Na2Tl (space group C2221, no. 20) (r2SCAN structure, axes a < c < b) was studied in DFT (r2SCAN) (remark: its Fermi surface is small, so slight doping could change this greatly), where its ρ₀λ product along a (constant mean free path approximation) equals 146 ×10⁻¹⁶ Ω m², its b-axis ρ₀λ figure of merit in the constant-mean-free-path approximation equals 192 ×10⁻¹⁶ Ω m², its c-axis ρ₀λ figure of merit in the constant-mean-free-path approximation equals 153 ×10⁻¹⁶ Ω m² and its product of bulk resistivity and electron mean free path ρ_0λ (constant λ, conductivity averaged over directions) equals 162 ×10⁻¹⁶ Ω m². Within r2SCAN + spin-orbit coupling + Boltzmann transport with a constant mean free path, Ir5Sn7 (space group I4mm, no. 107) (r2SCAN structure) (remark: not checked against measurements) is found to have a Δρ_⊥/ρ_0 (orbital, averaged over three axes, Bλ = 100 T·nm) of 1.5 %, a Δρ_⊥/ρ_0 (orbital, averaged over three axes, Bλ = 1000 T·nm) of 29 %, a relative resistivity change from orbital motion in a longitudinal magnetic field, averaged over three axes at Bℓ = 100 T nm of 0.92 % and a relative resistivity change from orbital motion in a longitudinal magnetic field, averaged over three axes at Bℓ = 1000 T nm of 17 %. a Ge dangling bond (backed by three Ge) near the interface of GeO2 on Ge(001) (0.8 Å into the Ge from interface 1) was studied in hybrid DFT (HSE06) (remark: one site in one model; one charge is only metastable; this method failed its lab check on Si and SiC), where its +1/0 CTL with respect to the VBM of Ge equals -0.39 eV, its (+1/0) charge transition level below the CBM of Ge equals 1.06 eV, its trap energy E_T − E_V for the +1/0 transition, with respect to the a-GeO2 valence band equals 3.16 eV and its E_C − E_t (+1/0, a-GeO2) equals 2.03 eV. the gas-phase dissociative electron attachment e⁻ + YMe2(OH) → YMe(OH) + CH3⁻ was studied in CCSD(T)//ωB97X-D3(BJ) (remark: not checked against measurements), where its thermodynamic threshold energy at 0 K equals 2.72 eV.